HISS predicts that N on O's site in HfZrO4 (Pc) (on the O site with 2 Hf + 2 Zr neighbours at a mean 2.19 Å, and after taking an electron on the O site with 2 Hf + 2 Zr neighbours at a mean 2.19 Å, net spin 0 μB at charge +5 and 1 μB at charge +4, in a metastable form at charge +4) (remark: it has rearranged away from the named sites; one charge is never the lowest (negative U); an unsure charge correction; a lower structure may be missing; such values missed their lab check) has a vertical PL energy, conduction band electron captured by the defect at q = +5 of 0.58 eV and an optical ionization energy (vertical) for electron detrapping from charge +4 of 3.44 eV.
HISS predicts that Co substituting for Ga in β-Ga2O3 (Ga site in a shell of 6 O, mean radius 2.00 Å, charge states 0 and -1 with net moments of 2 μB and 3 μB respectively, the 0 state being metastable) (remark: a lower electronic state was found; such values missed their lab check) has a vertical PL energy, conduction band electron captured by the defect at q = 0 of 1.53 eV and an optical ionization energy (vertical) for electron detrapping from charge -1 of 4.21 eV.